Simulation summary

crystal; symmetry; functional; L*; a* (CIELAB colour); colour coordinate b*; metric chroma C*_ab
Zr2PdAs2; P63/mmc; DFT (r2SCAN); 77; -2; 6; 6